First-principles data

PBEsol predicts that SnSiGe2 (Pm) (+2% uniaxial strain along [001], other dimensions held) has an E_strained − E_unstrained of 3.667 meV atom⁻¹ and a uniaxial stress (tension positive) of 2.453 GPa.